crystal, space group, functional, bare plasma frequency ωpl [eV], Fermi-surface rms average of vF [×10⁵ m/s], figure of merit ρ0λ [×10⁻¹⁶ Ω m²], smallest principal plasma frequency [eV], "ωp,max [eV]", electrical resistivity times electron mean free path (ρ·λ) for transport along the best axis [×10⁻¹⁶ Ω m²]
monoclinic In3La8, #12, r²SCAN, 1.99, 2.23, 29.6, 1.68, 2.25, 22.9